* C₂N₄Si (P4̄n2, no. 118): rev-vdW-DF2 calculated least direct gap 4.31 eV